Calculations on Si-Si bond oxidation in an aqueous medium with ClO⁻ as the oxidant (silicon represented by a SiH(SiH₃)F-SiH₃ cluster) (stepwise oxidative pathway, 1 M etchant, 3 added explicit waters) with DLPNO-CCSD(T)/CBS//B3LYP-D4 plus ωB97M-V/SMD solvation (remark: this method missed its lab check; no saddle was found, so a constrained structure stands in for it) yield a Gibbs free energy of the first transition state (Si-O bond formation) relative to the separated reactants at 25 °C of 39.6 kJ mol⁻¹. With PBE0-D3(BJ)/SMD//B3LYP-D4, we obtain for Ge–N bond cleavage in GeF₃-NH₂ (a cluster model of an oxidized germanium nitride surface) by H₃PO₄ in aqueous solution (with 3 extra explicit water molecules and 1 M etchant, via an associative route) (remark: this method missed its lab check; in ωB97M-V/SMD it lies below a neighboring minimum, so is no barrier from that side) a ΔG at 25 °C from the separated reactants to the first transition state (Ge–O bond formation with hydrogen transfer) of 24.5 kJ mol⁻¹. With PBE0-D3(BJ)/SMD//B3LYP-D4, we obtain for the aqueous oxidation of the Si-H bond in SiF₃-H by H₂O₂ with HCl (3 additional explicit water molecules, 1 M preassociated etchant, stepwise oxidation) (remark: this method missed its lab check; in ωB97M-V/SMD it lies below a neighboring minimum, so is no barrier from that side) a ΔG at 25 °C from the separated reactants to the first transition state (Si–O bond formation with hydrogen transfer) of 38.1 kJ mol⁻¹. Calculations on bond-breaking attack by aqueous F⁻ on the Si–O bond of the Hf-silicate model cluster Si(OH)₃–OHf(OH)₃ (with 3 extra explicit water molecules and 1 M etchant, via an associative route) with PBE0-D3(BJ)/SMD//B3LYP-D4 (remark: this method missed its lab check; includes the metal's uptake of water; the metal may hold too few waters; forms with a further bridge, which can be much lower, were left out) yield a Gibbs free energy of the first transition state (Si-F bond formation) relative to the separated reactants at 25 °C of 9.7 kJ mol⁻¹, a ΔG for forming the first intermediate, an adduct, from the separate reactants at 25 °C of 3.1 kJ mol⁻¹, a free energy of the second transition state (2 hydrogen transfers) with respect to the isolated reactants at 25 °C of 25.8 kJ mol⁻¹, a Gibbs free energy of the second intermediate (adduct) relative to the separated reactants at 25 °C of -0.2 kJ mol⁻¹ and a ΔG‡ for Si-O bond cleavage via TS3 measured from the separated reactants at 25 °C of 16.5 kJ mol⁻¹. Calculations on the oxidation of the Ga–Sb bond in the GaSb cluster model Ga(OH)₂(H₂O)-SbH₂ by H₂O₂ in aqueous solution (stepwise oxidative pathway, 1 M etchant, 3 added explicit waters) with ωB97M-V/C-PCM//B3LYP-D4 (remark: this method missed its lab check; includes the metal's uptake of water; the metal may hold too few waters) yield a Gibbs energy of the first transition state relative to the separated reactants (Ga-O forms, Ga-O breaks and 3 H transfers, 25 °C) of 38.2 kJ/mol. With LC-ωPBE-D3(BJ)/SMD//B3LYP-D4, we obtain for hydrolysis of the Ge–O bond in the GeO cluster model Ge(OH)-OGeOH by H2O in aqueous solution (model with 3 extra explicit waters, reacting associatively in pure water) (remark: this method missed its lab check; no saddle was found, so a constrained structure stands in for it) a Gibbs free energy of the first transition state (Ge-O bond formation) relative to the separated reactants at 25 °C of 22.2 kJ mol⁻¹. Calculations on Si-H bond breaking by aqueous OH⁻ etchant on silicon (Si(SiH₃)₂(OH)-H cluster model) (with 3 extra explicit water molecules and 1 M etchant, via an associative route) with PBE0-D3(BJ)/SMD//B3LYP-D4 (remark: this method missed its lab check; no saddle was found, so a constrained structure stands in for it) yield a Gibbs free energy of the first transition state (Si-O bond formation) relative to the separated reactants at 25 °C of 35.7 kJ mol⁻¹ and a relative free energy of TS2 at 25 °C (Si-H cleavage, separated reactants taken as zero) of 39.5 kJ mol⁻¹. With ωB97M-V/C-PCM//B3LYP-D4, we obtain for the aqueous cleavage of the Si-Ge bond of SiH2(GeH3)-GeH3 (a cluster model of SiGe) by water (6 further explicit waters, in pure water, associative path) (remark: this method missed its lab check; in ωB97M-V/SMD it lies below a neighboring minimum, so is no barrier from that side) a first transition-state Gibbs energy referenced to infinitely separated reactants (silicon–oxygen bond formation and 2 hydrogen transfers, 25 °C) of 100.4 kJ mol⁻¹ and a ΔG‡ of TS3 (step with 2 H transfers) with respect to the separated reactants at 25 °C of 100.3 kJ mol⁻¹. With ωB97M-V/SMD//B3LYP-D4, we obtain for the aqueous oxidation of the Ge-Sn bond of GeF3-SnH3 (a cluster model of GeSn) by H2O2 (3 further explicit waters, etchant at 1 mol/L, multistep oxidation) (remark: this method missed its lab check; no saddle was found, so a constrained structure stands in for it) a Gibbs free energy of the first transition state (Ge-O bond formation) relative to the separated reactants at 25 °C of 33.4 kJ mol⁻¹. With ωB97M-V/C-PCM//B3LYP-D4, we obtain for the oxidation of the Ga–As bond in the GaAs cluster model Ga(OH)₂(H₂O)-AsH₂ by H₂O₂ in aqueous solution (1 extra explicit H2O, etchant concentration 1 mol/L, multi-step oxidative route) (remark: this method missed its lab check; includes the metal's uptake of water; the metal may hold too few waters) a Gibbs energy of the first transition state relative to the separated reactants (Ga-O forms and Ga-O breaks, 25 °C) of 30.0 kJ/mol, a Gibbs energy change at 25 °C from the separated reactants to the first intermediate (bond uncleaved, metal bearing a new group other than water) of 16.3 kJ mol⁻¹, a free energy of the second transition state (3 hydrogen transfers) with respect to the isolated reactants at 25 °C of 94.3 kJ mol⁻¹ and a Gibbs free energy of the second intermediate (bond intact, new non-water ligand on the metal) relative to the separated reactants at 25 °C of 51.3 kJ mol⁻¹. With ωB97M-V/SMD//B3LYP-D4, we obtain for Si–N bond cleavage by HF together with H₃O⁺ in the silicon nitride cluster model Si(NH₂)F₂-NH₂ in aqueous solution (1 M pre-complexed etchant, +3 explicit H2O, associative route) (remark: this method missed its lab check) a ΔG at 25 °C from the separated reactants to the first transition state (Si–F bond formation with hydrogen transfer) of 9.8 kJ mol⁻¹. With ωB97M-V/SMD//B3LYP-D4, we obtain for the solution-phase Si-Si bond oxidation of Si(SiH₃)(OH)₂-SiH₃ (Si cluster model, oxidizer: H₂O₂, solvent: water) (stepwise oxidative pathway, 1 M etchant, 4 added explicit waters) (remark: this method missed its lab check; in ωB97M-V/SMD it lies below a neighboring minimum, so is no barrier from that side) a ΔG at 25 °C from the separated reactants to the first transition state (Si–O bond formation with hydrogen transfer) of 66.7 kJ mol⁻¹. Calculations on the wet-chemical oxidation by H₂O₂ with added F⁻ of the Si-C bond of SiF₃-CH₂SiH₃, a molecular cluster representing SiC or SiCO, in water (3 additional explicit water molecules, 1 M preassociated etchant, stepwise oxidation) with PBE0-D3(BJ)/SMD//B3LYP-D4 (remark: this method missed its lab check; no saddle was found, so a constrained structure stands in for it; in ωB97M-V/SMD it lies below a neighboring minimum, so is no barrier from that side) yield a Gibbs free energy of the first transition state (Si-F bond formation) relative to the separated reactants at 25 °C of 22.1 kJ mol⁻¹. With ωB97M-V/C-PCM//B3LYP-D4, we obtain for the cleavage of the Si–O bond by aqueous HF₂⁻ in the SiF₃-OSi(OH)₃ cluster model of SiO₂ (with 4 extra explicit water molecules and 1 M etchant, via an associative route) (remark: this method missed its lab check; in ωB97M-V/SMD it lies below a neighboring minimum, so is no barrier from that side) a ΔG at 25 °C from the separated reactants to the first transition state (Si–F bond formation with hydrogen transfer) of 6.5 kJ mol⁻¹ and a relative Gibbs energy of the third transition state (hydrogen transfer, 25 °C, separated reactants = 0) of -38.6 kJ mol⁻¹. With r2SCAN-D4/SMD//B3LYP-D4, we obtain for the oxidation of the Ge–Si bond in the SiGe cluster model GeH(OH)₂-SiH₃ by H₂O₂ in aqueous solution (stepwise oxidative pathway, 1 M etchant, 3 added explicit waters) (remark: this method missed its lab check) a first transition-state Gibbs energy referenced to infinitely separated reactants (silicon–oxygen bond formation and 2 hydrogen transfers, 25 °C) of 65.3 kJ mol⁻¹ and a Gibbs free energy change from the isolated reactants to the first intermediate, in which the bond remains intact, at 25 °C of 56.5 kJ mol⁻¹. Calculations on HF-induced Ge-Ge bond breaking in Ge(GeH₃)(OH)₂-GeH₃ (a germanium cluster model) in water (with 4 extra explicit water molecules and 1 M etchant, via an associative route) with LC-ωPBE-D3(BJ)/SMD//B3LYP-D4 (remark: this method missed its lab check; in ωB97M-V/SMD it lies below a neighboring minimum, so is no barrier from that side) yield a first transition-state Gibbs energy referenced to infinitely separated reactants (germanium–fluorine bond formation and 2 hydrogen transfers, 25 °C) of 50.1 kJ mol⁻¹ and a relative Gibbs energy of the third transition state (hydrogen transfer, 25 °C, separated reactants = 0) of 128.9 kJ mol⁻¹. With ωB97M-V/C-PCM//B3LYP-D4, we obtain for H₂O₂-mediated cleavage of the Ti–N bond in aqueous solution (O–O bond preserved, oxidised titanium nitride surface modelled as a TiF₃-NH₂ cluster) (extra explicit waters: 3, etchant: 1 M, path: new group binds to the metal first) (remark: this method missed its lab check; no saddle was found, so a constrained structure stands in for it; includes the metal's uptake of water; the metal may hold too few waters) a Gibbs free energy of the first transition state (Ti-O bond formation) relative to the separated reactants at 25 °C of -71.9 kJ mol⁻¹. With ωB97M-V/SMD//B3LYP-D4, we obtain for H₃PO₄-mediated Si–O bond scission in the SiO₂ model cluster SiF₃-OSi(OH)₃ in water (with 6 extra explicit water molecules and 1 M etchant, via an associative route) (remark: this method missed its lab check; no saddle was found, so a constrained structure stands in for it) a Gibbs free energy of the first transition state (Si-O bond formation) relative to the separated reactants at 25 °C of 28.3 kJ mol⁻¹. With ωB97M-V/SMD//B3LYP-D4, we obtain for the aqueous SiF₃-OSiH₃ + F⁻ reaction (Si–O cleavage, SiO₂ cluster model) (with 4 extra explicit water molecules and 1 M etchant, via an associative route) (remark: this method missed its lab check; no saddle was found, so a constrained structure stands in for it) a Gibbs free energy of the first transition state (Si-F bond formation) relative to the separated reactants at 25 °C of 24.0 kJ mol⁻¹. Calculations on the aqueous cleavage of the Si-N bond of SiF3-NHCH3 (a cluster model of SiCN) by water (3 further explicit waters, in pure water, associative path) with LC-ωPBE-D3(BJ)/SMD//B3LYP-D4 (remark: this method missed its lab check; in ωB97M-V/SMD it lies below a neighboring minimum, so is no barrier from that side) yield a Gibbs free energy of the first transition state (Si-O bond formation) relative to the separated reactants at 25 °C of 26.5 kJ mol⁻¹ and a ΔG‡ of TS3 (step with 2 H transfers) with respect to the separated reactants at 25 °C of 10.8 kJ mol⁻¹. With ωB97M-V/C-PCM//B3LYP-D4, we obtain for the aqueous cleavage of the Ge-Si bond of GeH(OH)2-SiH3 (a cluster model of SiGe) by HF2⁻ with NH4⁺ (3 further explicit waters, etchant at 1 mol/L, its parts already together, associative path) (remark: this method missed its lab check; no saddle was found, so a constrained structure stands in for it) a Gibbs free energy of the first transition state (Ge-F bond formation) relative to the separated reactants at 25 °C of 53.1 kJ mol⁻¹. With PBE0-D3(BJ)/SMD//B3LYP-D4, we obtain for the aqueous cleavage of the Si-H bond of Si(GeH3)3-H (a cluster model of SiGe) by NH2O⁻ (3 further explicit waters, etchant at 1 mol/L, associative path) (remark: this method missed its lab check; the vibrations don't confirm a saddle) a Gibbs free energy of the first transition state (Si-O bond formation) relative to the separated reactants at 25 °C of 38.6 kJ mol⁻¹. Calculations on the aqueous oxidation of the Si-Si bond of Si(SiH3)2F-SiH3 (a cluster model of silicon) by H2SO5 (3 further explicit waters, etchant at 1 mol/L, its parts already together, multistep oxidation) with r2SCAN-D4/SMD//B3LYP-D4 (remark: this method missed its lab check; the vibrations don't confirm a saddle) yield a ΔG at 25 °C from the separated reactants to the first transition state (Si–O bond formation with hydrogen transfer) of 85.0 kJ mol⁻¹. Calculations on the Si–N bond-breaking reaction of Si(NHSiH₃)₂(OH)-NHSiH₃ (a cluster representing silicon nitride) with F⁻ and NH₄⁺ in water (1 M pre-complexed etchant, +3 explicit H2O, associative route) with PBE0-D3(BJ)/SMD//B3LYP-D4 (remark: this method missed its lab check) yield a Gibbs free energy of the first transition state (Si-F bond formation) relative to the separated reactants at 25 °C of 49.0 kJ mol⁻¹, a ΔG for forming the first intermediate, an adduct, from the separate reactants at 25 °C of 34.9 kJ mol⁻¹, a relative Gibbs energy of TS2 (hydrogen transfer, 25 °C, separated reactants as zero) of 45.9 kJ mol⁻¹, a Gibbs free energy of the second intermediate (adduct) relative to the separated reactants at 25 °C of 28.4 kJ mol⁻¹ and a ΔG‡ for Si-N bond cleavage via TS3 measured from the separated reactants at 25 °C of 31.2 kJ mol⁻¹. Calculations on the splitting of Zn(OH)(H₂O)₂-OSn(OH)₃ at the Zn-O linkage by aqueous H₃PO₄ etchant (cluster model for IGZO, ITO and other In, Ga, Zn or Sn oxides) (extra explicit waters: 3, etchant: 1 M, path: new group binds to the metal first) with ωB97M-V/C-PCM//B3LYP-D4 (remark: this method missed its lab check; a structure keeps a stray imaginary mode; includes the metal's uptake of water; the metal may hold too few waters; forms with a further bridge, which can be much lower, were left out) yield a Gibbs free energy of the first transition state (Zn-O bond formation) relative to the separated reactants at 25 °C of -132.6 kJ mol⁻¹. With ωB97M-V/C-PCM//B3LYP-D4, we obtain for Si–N bond cleavage by H₃PO₄ together with H₃O⁺ in the silicon nitride cluster model Si(NH₂)₂(OH)-N(SiH₃)₂ in aqueous solution (1 M pre-complexed etchant, +3 explicit H2O, associative route) (remark: this method missed its lab check; in ωB97M-V/SMD it lies below a neighboring minimum, so is no barrier from that side) a Gibbs free energy of the first transition state (Si-O bond formation) relative to the separated reactants at 25 °C of -9.5 kJ mol⁻¹. With DLPNO-CCSD(T)/CBS//B3LYP-D4 plus ωB97M-V/SMD solvation, we obtain for the aqueous cleavage of the Si-O bond of Si(OH)F2-OSiH3 (a cluster model of SiO2) by H3PO4 (1 further explicit water, etchant at 1 mol/L, associative path) (remark: this method missed its lab check; in ωB97M-V/SMD it lies below a neighboring minimum, so is no barrier from that side) a Gibbs free energy of the first transition state (Si-O bond formation) relative to the separated reactants at 25 °C of 34.2 kJ mol⁻¹ and a relative Gibbs energy of TS2 (hydrogen transfer, 25 °C, separated reactants as zero) of 60.8 kJ mol⁻¹. Calculations on the aqueous oxidation of the Si-Si bond of SiF3-SiH2CH3 (a cluster model of carbon-doped silicon) by HO2⁻ (stepwise oxidative pathway, 1 M etchant, 3 added explicit waters) with ωB97M-V/C-PCM//B3LYP-D4 (remark: this method missed its lab check; no saddle was found, so a constrained structure stands in for it) yield a Gibbs free energy of the first transition state (Si-O bond formation) relative to the separated reactants at 25 °C of 24.7 kJ mol⁻¹. With ωB97M-V/C-PCM//B3LYP-D4, we obtain for the reaction Ge(GeH₃)(OH)₂-GeH₃ + H2O (Ge-Ge cleavage, aqueous, Ge cluster model) (model with 4 extra explicit waters, reacting associatively in pure water) (remark: this method missed its lab check; in ωB97M-V/SMD it lies below a neighboring minimum, so is no barrier from that side) a first transition-state Gibbs energy referenced to infinitely separated reactants (germanium–oxygen bond formation and 2 hydrogen transfers, 25 °C) of 95.1 kJ mol⁻¹, a ΔG‡ of TS2 (Ge–Ge scission, 25 °C) measured from the separated reactants of 130.3 kJ mol⁻¹ and a relative Gibbs energy of the third transition state (hydrogen transfer, 25 °C, separated reactants = 0) of 135.3 kJ mol⁻¹. Calculations on GeH₃-SiH₃ + NH₄⁺/F⁻ (aqueous Ge–Si cleavage, SiGe cluster model) (microsolvated by 3 additional H2O, c(preassociated etchant) = 1 mol/L, direct path without an adduct) with LC-ωPBE-D3(BJ)/SMD//B3LYP-D4 (remark: this method missed its lab check; no saddle was found, so a constrained structure stands in for it) yield a free energy of TS1 (forming Ge-F, breaking Ge-Si) relative to isolated reactants at 25 °C of 175.1 kJ mol⁻¹ and a free energy of the second transition state (formation of the Ge–O bond) relative to the isolated reactants at 25 °C of 181.0 kJ mol⁻¹. Calculations on Hf-O bond cleavage in Hf(OH)₃-OHf(OH)₃ by (COOH)2(aq), with Hf(OH)₃-OHf(OH)₃ as a model cluster for HfO₂ (extra explicit waters: 3, etchant: 1 M, path: new group binds to the metal first) with PBE0-D3(BJ)/SMD//B3LYP-D4 (remark: this method missed its lab check; in ωB97M-V/SMD it lies below a neighboring minimum, so is no barrier from that side; includes the metal's uptake of water; the metal may hold too few waters; forms with a further bridge, which can be much lower, were left out) yield a Gibbs free energy of the first transition state (Hf-O bond formation) relative to the separated reactants at 25 °C of -87.4 kJ mol⁻¹. Calculations on the aqueous cleavage of the Si-H bond of SiH(SiH3)F-H (a cluster model of silicon) by HF (3 further explicit waters, etchant at 1 mol/L, associative path) with DLPNO-CCSD(T)/CBS//B3LYP-D4 plus ωB97M-V/SMD solvation (remark: this method missed its lab check; in ωB97M-V/SMD it lies below a neighboring minimum, so is no barrier from that side) yield a ΔG at 25 °C from the separated reactants to the first transition state (Si–F bond formation with hydrogen transfer) of 37.4 kJ mol⁻¹.